{"formula": "amorphous In-Ga-Zn-O (In:Ga:Zn = 2:1:3)", "case": "In atom (bonded to 5 O at 2.14 to 2.26 Å), defect-free, melt-quenched sample 4", "xc": "HSE06 on r2SCAN geometries", "remark": "such values missed their lab check, which had only other elements; a learned potential made the glass", "¹¹⁵In nuclear quadrupole coupling constant (C_Q) [MHz]": -267}
{"formula": "shorted metal-ferroelectric-metal structure of Pca2_1 Hf0.5Zr0.5O2(001) with W(110) as top and bottom electrodes", "case": "8 cation layers thick, ordered alloy, bcc W strained to match the film, abrupt single-domain model, polarization referenced to cubic fluorite, top interface with all outermost cations replaced by La and 1/2 O removed per outermost cation, polarization pointing away from that interface", "xc": "LDA on r2SCAN+rVV10 geometries", "remark": "not checked against measurements", "Δ(E_CBM − E_F) at the top interface relative to the stoichiometric termination [eV]": 0.67}